Simulation summary

When the band of the O-H stretch of hydrogen-bonded OH bonded to Si (one mode per cell) at the reacting site before the step Hf-O-H* + Hf(NMe2)4 → Hf-O-Hf(NMe2)3* + HNMe2 (earlier: HfCl4 binds at O-H and loses Cl as HCl, then H2O replaces the grafted group's Cl with OH, releasing HCl (three times)) on OH-terminated α-cristobalite SiO2(101) with 4.9 single Si-OH groups per nm² (cell area 1.6 nm²) is calculated with r2SCAN+rVV10, the average length of the stretching bonds is 0.982 angstrom, the Cartesian IFC between the bonded atoms in the bond direction is 39.9 eV/Å² and the H-bond contact distance between H and O is 1.77 angstrom.